Computed values

1. CoNi4 [I4/m]: DFT (PBEsol) V/N 10 Å³ per atom
2. Al3Co2PdZr3 [P-62m]: DFT (PBEsol) single-crystal elastic constant C33 182.9 GPa, single-crystal elastic constant C44 92.06 GPa, VRH Poisson's ratio 0.316, longitudinal acoustic velocity (polycrystalline average) 5.971 km/s, speed of sound (shear waves, polycrystal) 3.096 km/s, θD from the mean sound velocity 409.5 K
3. MgMnSc2 [P4/mmm]: PBEsol+DMFT maximum dynamically screened moment of a d shell in the paramagnetic state 1.154 μ_B, largest instantaneous d-electron local moment 2.206 μ_B
4. CuGaY2 [P4/mmm]: DFT-LDA near-Fermi-level density of states (DOS, window half-width ≈ 0.2 eV) 0.764 states/eV per atom, average Fermi velocity 3.070 10⁵ m/s
5. KO3Ta [Pm-3m], aluminum substitutional on tantalum, 1 in 8: r2SCAN meta-GGA a 3.977 angstrom, average bond length at the dopant site (6 nearest neighbors) 1.976 angstrom, lattice volume change on a per-atom basis -1.021 %
6. BaF12V2 [P1], atomically thin sheet, 1 layer: r²SCAN+D3(BJ) cleavage energy Ecl 0.1 J/m^2
7. Zr2Se3Te, neutral Zr vacancy (next to 4 Se and 2 Te) in a sheet, 24-atom cell: DFT (PBEsol) calculated maximum gap around the Fermi energy 0.598 eV, calculated E_gap (HOMO-LUMO) 0.598 eV
8. (110) NiPdSnZr surface [F-43m], 6.8 Å film: HSE06 hybrid DFT near-Fermi-level density of states (DOS, window half-width ≈ 0.2 eV) 0.539 states/eV per atom